{"compound": "ordered ZnSn0.5Si0.5N2", "space_group": "Pmn21", "method": "DFT-r2SCAN", "volume [Å³/atom]": 12}
{"compound": "Mg-Sn compound MgSn2", "space_group": "P-62m", "system": "Au replacing Mg, 1/12 substitution", "method": "DFT-PBEsol", "remark": "doubtful", "lattice constant c [Å]": 5.059}
{"compound": "Cl2O2Os", "space_group": "I4/mmm", "method": "HISS", "largest spin moment on one atom [μB]": 0.528}
{"compound": "ordered NbNiGe0.5Si0.5", "space_group": "P4mm", "method": "DFT-r2SCAN", "density of states within about 0.4 eV of the Fermi level [states/eV per atom]": 0.678}
{"compound": "As6BGa4In", "space_group": "Pm", "method": "DFT-PBEsol", "volume [Å³/atom]": 22}
{"compound": "Ba2Bi", "space_group": "I4/mmm", "system": "(100) surface, 7.8 Å film", "method": "DFT-r2SCAN", "work function [eV]": 2.6}
{"compound": "indium telluride (In2Te)", "space_group": "C2/m", "method": "PBEsol+D3(BJ)", "density of states within about 0.2 eV of the Fermi level [states/eV per atom]": 0.412}
{"compound": "ordered In0.75Ga0.25Se0.25S0.75", "space_group": "Pm", "system": "neutral In vacancy (next to 1 In, 2 S and 1 Se), 32-site supercell, all Δμ = 0 relative to the elemental phases", "method": "MACE-MPA-0 (machine-learned potential)", "remark": "doubtful: it relaxed to a cell whose proportions differ from the given one's by over 8%", "defect formation energy [eV]": 2.5}
{"compound": "Co-Au-Ag-Sn compound CoAuAgSn2", "space_group": "P3m1", "system": "neutral Co vacancy, 30 atoms per supercell", "method": "DFT-r2SCAN", "remark": "doubtful", "mean outward shift of the defect site's first shell of neighbours [Å]": -0.059, "largest shift of a host atom [Å]": 1.414}
{"compound": "lithium nickel fluoride (LiNiF3)", "space_group": "R-3", "system": "neutral Ni on the Li site, 40 atoms per supercell", "method": "BEEF-vdW", "remark": "doubtful: the moment doesn't fit the electron count, so bands are partly filled on this k-mesh", "net spin moment of the cell [μB]": 1.548, "largest spin moment on one atom [μB]": 1.618}
{"compound": "ordered PbSnS0.5Se1.5", "space_group": "R-3m", "method": "B3LYP", "computed widest gap near the Fermi level [eV]": 0.703, "computed gap between filled and empty levels [eV]": 0.703}
{"compound": "GdVO4", "space_group": "I41/a", "method": "DFT-PBEsol", "lattice constant a [Å]": 5.046, "lattice constant c [Å]": 11.29}